Simulation summary

LiGaO2 in P4mm | LDA (remark: doubtful) | average DOS within approximately ±0.2 eV of the Fermi level: 0.037 states/eV per atom
tetragonal VTi2Hf2N5 in I4/mmm, #139, at a pressure of 16 GPa | r²SCAN | calculated VBM–CBM gap: 0.00 eV
orthorhombic NaAs in P2_12_12_1, #19, at a pressure of 3 GPa | HSE06@PBE | calculated lowest direct band-gap energy E_dir: 1.243 eV
Sb2Se2Te, ultrathin sheet | MACE-MPA-0 (machine-learned potential) | formation energy: -0.23 eV/atom
MgGeN2 in P3m1, +1% biaxial strain in the (0001) plane | MACE-MPA-0 (machine-learned potential) | strain energy: 2.097 meV atom⁻¹ | average in-plane stress (σxx + σyy)/2 (tensile > 0): 2.639 GPa
ferroelectric NaNO2 | PBE0@PBE | calculated lowest direct band-gap energy E_dir: 5.388 eV [experimental value: optical gap = 3.14 eV (single crystal, 298 K, approximate, optical absorption edge)]
tetragonal Pb4ReMnSr2 in I-4m2, #119 | r²SCAN+rVV10 | net magnetic moment μ: 0.53 μ_B/atom
orthorhombic Al3As2Sb in Imm2, #44, +2% uniaxial strain parallel to [010] | MACE-MPA-0 (machine-learned potential) | strain energy: 2.575 meV atom⁻¹ | σ_uniaxial (tensile > 0): 1.619 GPa
CdMg4S4Te in R3m | PBE | me*: 0.22 m₀
α-InCuSe2 | rSCAN (remark: doubtful: so small a gap may close between the k-points) | calculated VBM–CBM gap: 0.04 eV [experimental value: band gap = 1.04 eV (298 K)]
tetragonal ordered Mg0.5Cd0.5Te in I-42d, #122, +1% uniaxial strain parallel to [001] | PET-OMat-S+D3(BJ) (machine-learned potential) | mean atomic volume: 33.9 Å3/atom
rhombohedral GaBP2 in R3m, #160, -3% (0001) biaxial strain | LAK | mean atomic volume: 15.5 Å3/atom
3R-NbS2 | r²SCAN | average DOS within approximately ±0.2 eV of the Fermi level: 0.847 states/eV per atom | average Fermi velocity: 2.451 10⁵ m/s
tetragonal ordered In0.8Al0.2P in I-4, #82 | SevenNet-0 (machine-learned potential) | mean atomic volume: 25.2 Å3/atom
HfNbCN in R3m | PET-MAD-S 1.6 (machine-learned potential) | formation energy: -1.29 eV/atom
orthorhombic Sn2In2Ag2Au3 in Imm2, #44, -2.25% (100) biaxial strain | TPSS | average DOS within approximately ±0.2 eV of the Fermi level: 0.358 states/eV per atom
hexagonal HfSiC2 in P6_3mc, #186 | MACE-MPA-0 (machine-learned potential) (remark: doubtful: it relaxed to a cell whose proportions differ from the given one's by over 8%; without LO-TO splitting) | maximum zone-center phonon frequency (no LO-TO splitting): 684 1/cm
TiCoSi in P-62m | PBEsol | average DOS within approximately ±0.2 eV of the Fermi level: 0.727 states/eV per atom
monoclinic PbAu2S3 in Cc, #9, -0.5% uniaxial strain parallel to [010] | r²SCAN | calculated VBM–CBM gap: 0.46 eV
monoclinic Sn5CdS6 in Pm, #6 | LDA | me*: 0.36 m₀
O3-CoLiO2, +1% uniaxial strain parallel to [0001] | PBE | lowest zone-center optical phonon frequency (negative if imaginary): 214.2 1/cm
ScNbC2 in R-3m, +1% biaxial strain in the (0001) plane, other dimensions held | AM05 (remark: doubtful: it includes the strain energy of another functional's geometry) | strain energy: 11.01 meV atom⁻¹
monoclinic ordered W0.5Mo0.5S2 in Cm, #8, -1.2% (100) biaxial strain | PET-OMAD-S+D3(BJ) (machine-learned potential) | strain energy: 4.853 meV atom⁻¹ | average in-plane stress (σxx + σyy)/2 (tensile > 0): -4.034 GPa
monoclinic ordered Hf0.75Zr0.25S1.25Se0.75 in Cm, #8, +0.5% (100) biaxial strain | r²SCAN+D3(BJ) | a: 24.89 angstrom | b lattice parameter: 3.703 angstrom | c-axis lattice parameter: 6.408 angstrom | density: 5.951 g/cm3 | average nearest-neighbor distance: 2.577 angstrom | min. Zr–1NN distance: 2.559 angstrom